[DFT-r2SCAN] Ru₂ZrSi₂ (space group I4/mmm, #139): average interband ε₂ between 800 and 2500 nm = 23
[r2SCAN shifted to the HSE06 gap] CdCaAsH (space group R-3m, #166): long-wavelength index of refraction = 2.87, high-frequency relative permittivity = 8.26, n(589 nm) = 3.37, long-wavelength refractive-index anisotropy = 0.286, optical birefringence at 589 nm = 0.550, optical absorption edge at 1 μm⁻¹ (direct transitions only) = 1.93 eV
[DFT-r2SCAN] CaTiIr2 (space group P4/mmm): L* value = 75, a* coordinate in CIELAB color space = 0.00, colour coordinate b* = -6, CIE 1976 a,b chroma = 6
[DFT-r2SCAN] GaAu₂La (space group P6₃/mmc, #194): La 5d PDOS at E_F (states/eV/La atom) = 0.84, La 4f PDOS at E_F (states/eV/La atom) = 0.096, Au 5d PDOS at E_F (states/eV/Au atom) = 0.12, Ga 4s PDOS at E_F (states/eV/Ga atom) = 0.066, Ga 4p PDOS at E_F (states/eV/Ga atom) = 0.89
[DFT-r2SCAN] GaNi₂La (space group Pmmn, #59) (remark: metallic, and in good metals electrons carry most of the heat): K/G = 4.01, longitudinal sound velocity = 3.95 km/s, transverse sound velocity = 1.71 km/s, v_m = 1.93 km/s, Θ_D = 218 K, theoretical minimum κ_L = 0.59 W/(m K)
[r2SCAN+rVV10] MgLi₃Na₃Br₈ (space group R-3m, #166): V/N = 24.0 Å³ per atom
[r2SCAN shifted to the HSE06 gap] RhAsS (space group Pmn2₁, #31): refractive index n along [100] at λ = 589 nm = 5.07, b-axis refractive index at 589 nm = 5.26, index of refraction for c-polarized light (589 nm) = 4.80
[r2SCAN+rVV10] Sn₂AgGeTe₄ (space group P2/m, #10), recoil-free γ-ray resonance absorption by tin-119: average isomer shift relative to CaSnO₃ or SnO₂ = 3.10 mm/s
[r2SCAN+rVV10] In₂Ca₃Cl₈ (space group C2/m, #12): ΔH_f = -2.21 eV/atom
[DFT-r2SCAN] Sn₆Ca₁₀F (space group I-42m, #121): reflectivity (450 nm) = 51 %, reflectivity (550 nm) = 53 %, reflectivity (633 nm) = 49 %, reflectivity (650 nm) = 48 %
[DFT-r2SCAN] CuGd₃GeS₇ (space group P6₃, #173): absolute value of eQV_zz/h at the copper nucleus = 46.5 MHz, highest ν_NQR(Cu) = 23.2 MHz, V_zz(Ge) = -2.16 ×10²¹ V/m², Ge quadrupolar asymmetry parameter η_Q = 0.00, absolute value of eQV_zz/h at the germanium nucleus = 10.2 MHz, highest ν_NQR(Ge) = 1.71 MHz
[DFT-r2SCAN] InAuZr₂ (space group P4/mmm, #123): Zr 4d PDOS at E_F (states/eV/Zr atom) = 1.13, Au 5d PDOS at E_F (states/eV/Au atom) = 0.12, In 5s PDOS at E_F (states/eV/In atom) = 0.024, In 5p PDOS at E_F (states/eV/In atom) = 0.18
[r2SCAN+U] WCr₂Ba₃O₉ (space group P6₃/mmc, #194): bulk modulus B_0 = 140 GPa
[r2SCAN+U] Ti₃Fe₅O₁₂ (space group P1, #1): bulk modulus B_0 = 189 GPa
[DFT-r2SCAN] Al₂Au₆Cr (space group Fmmm, #69): V_zz(Cr) = -1.62 ×10²¹ V/m², Cr quadrupolar asymmetry parameter η_Q = 0.41, absolute value of eQV_zz/h at the chromium nucleus = 5.89 MHz, highest ν_NQR(Cr) = 3.03 MHz, V_zz(Al) = -0.53 ×10²¹ V/m², Al quadrupolar asymmetry parameter η_Q = 0.88
[r2SCAN+rVV10] Au₂PtSb₆ (space group P-31m, #162): average net Bader charge per Pt atom = -0.83 e, average net Bader charge per Au atom = -0.67 e, average net Bader charge per Sb atom = 0.36 e